DFT results

formula & symmetry & method & result \\
\hline
AcCo$_2$PaO$_6$ & R$\bar{3}$ & r2SCAN+U & energy above hull (E$_{hull}$) 134 meV per atom; calculated density 7.21 g/cm3; ΔE$_f$ with SOC -2.793 eV atom⁻¹ \\
Ag$_3$CuF$_8$ & C222 & r2SCAN meta-GGA & average volume per atom 15.8 Å³ per atom \\
La$_8$Sn$_5$As & I$\bar{4}$ & r2SCAN meta-GGA & enthalpy of formation -1.02 eV atom⁻¹ \\
Ta-Nb-Cu-Al compound TaNbCu2Al2 & Amm2 & r2SCAN meta-GGA & Ta 5d contribution to N(E$_F$) in states per eV per Ta atom 0.57; Nb 4d contribution to N(E$_F$) in states per eV per Nb atom 1.26; Cu 3d contribution to N(E$_F$) in states per eV per Cu atom 0.15; Al 3p contribution to N(E$_F$) in states per eV per Al atom 0.15 \\